Computed values

(10$\bar{1}$1)-oriented hexagonal TaNbN$_2$ surface (P$\bar{6}$m2); r²SCAN; surface energy: 2.45 J/m²
tetragonal Ca$_6$GeAsN$_2$ (P4$_2$/mnm); r²SCAN; density: 3.20 g/cm³; energy above competing phases: 12 meV/atom; cohesive energy: 3.95 eV/atom; states at Fermi level: 0.40 per eV per atom
orthorhombic zinc tantalate; r²SCAN; shear modulus: 71 GPa; Young's modulus: 189 GPa
monoclinic Sn$_3$Ta$_7$O$_{20}$ (C2/c); r²SCAN; shear modulus: 64 GPa; Young's modulus: 165 GPa